First-principles data

monoclinic Be2Ge2PBiAs2 [C2] by r²SCAN → mh* (harmonic average over directions) 0.151 m₀, highest zone-center phonon frequency of the computed cell 569.8 cm^-1, mixing energy relative to Be2Ge2PAs3 and Be2Ge2PBi3 in the C2 structure 24.59 meV per atom